{"compound": "Ca3ZrGe3TeO14", "space_group": "R-3m", "method": "r2SCAN meta-GGA", "magnetic moment [μB/atom]": 0.00}
{"compound": "tetragonal PdLi22Te12", "space_group": "P-4m2", "method": "r2SCAN meta-GGA", "magnetic moment [μB/atom]": 0.00}